First-principles data

Within transition-state theory on optB88-vdW//r2SCAN+rVV10, the reaction O-[C5H15N2Si]* + Ru(EtCp)2 → O-Ru(EtCp)* + [C5H15N2Si]EtCp (Ru(EtCp)2 = bis(ethylcyclopentadienyl)ruthenium) at a full inhibitor layer of tris(dimethylamino)(methyl)silane (bound by SiMe(NMe2)3 + H* → SiC5H15N2* + C2H7N; 1.4 per nm²) on a-SiO2 with a surface OH coverage of 4.1 per nm² (1.45 nm² cell, gas at 10 Pa) (remark: not checked against measurements; from a constrained structure, not a true saddle; one patch of a glass that a learned potential made; the slab has a lower form; with estimated vibrations) is found to have a log10 of the rate constant of the reaction from the adsorbed state in s⁻¹ (250 °C) of -35.1.

The reaction N-H* + HfCp(OMe)3 → N-Hf(OMe)3* + CpH (HfCp(OMe)3 = (cyclopentadienyl)trimethoxohafnium) on amorphous Si3N4 with 4.3 NH2 and 4.3 NH per nm² (1.16 nm² cell, gas at 10 Pa) was studied in transition-state theory on optB88-vdW//r2SCAN+rVV10 (remark: r2SCAN+rVV10 missed its lab check on sticking probabilities; its edge-sharing tetrahedra may be unusually reactive; one patch of a glass that a learned potential made; the slab has a lower form; with estimated vibrations), where its log10 of the rate constant of the reaction from the adsorbed state in s⁻¹ (250 °C) equals 3.3.

The reaction O-H* + HfCp(NMe2)3 → O-Hf(C5H5)(NMe2)2* + HNMe2 (HfCp(NMe2)3 = (cyclopentadienyl)tris(dimethylamido)hafnium) at a full inhibitor layer of butanethiol (bound by BuSH + OH* → C4H9S* + H2O; 3.3 per nm²) on a-HfO2 with a surface OH coverage of 6.7 per nm² (1.19 nm² cell, gas at 10 Pa) was studied in transition-state theory on rev-vdW-DF2//r2SCAN+rVV10 (remark: not checked against measurements; one patch of a glass that a learned potential made; with estimated vibrations), where its log10 of the rate constant of the reaction from the adsorbed state in s⁻¹ (250 °C) equals -1.9.

The reaction Ru(EtCp)2 → C14H17Ru* + H* (by C-H scission; Ru(EtCp)2 = bis(ethylcyclopentadienyl)ruthenium) at a full inhibitor layer of butylphosphonic acid (bound by BuPO3H2 → PC4H10O3* + ½ H2; 5.9 per nm²) on bare (110) face of molybdenum (1.54 nm² cell, gas at 10 Pa) was studied in transition-state theory on rev-vdW-DF2//r2SCAN+rVV10 (remark: not checked against measurements; a surface atom is drawn up, over an unknown barrier; an inhibitor lifts off the surface, over an unknown barrier; from a constrained structure, not a true saddle; includes a rearrangement of the surface; its electronic state is in doubt; the inhibitors move aside, over an unknown barrier; with estimated vibrations), where its log10 of the rate constant of the reaction from the adsorbed state in s⁻¹ (250 °C) equals -73.1.